1. Ga4Al3As7 (P1): HSE06 theoretical widest gap near the Fermi level 2.008 eV, theoretical gap between filled and empty levels 2.008 eV
2. Sc₂PAs (R-3m, no. 166), Sb substituting for P, on 1 of 13 sublattice sites: r²SCAN density of states within about 0.4 eV of the Fermi level 0.128 states/eV per atom
3. AgCu₂PS₄ (Pmn2₁, no. 31), Zr substituting for Ag, on 1 of 4 sublattice sites: r²SCAN net spin moment of the cell 1 μB, largest spin moment on one atom 0.223 μB
4. CdI2-type SiS₂ (P-3m1, no. 164), 2D sheet, 1-layer-thick film: HSE06+D3 mean electron mass 0.26 electron masses